DFT results

r²SCAN gives the (051) surface of Sc7Si2Te2 (space group Imm2) a surface energy σ of 0.97 J m-2.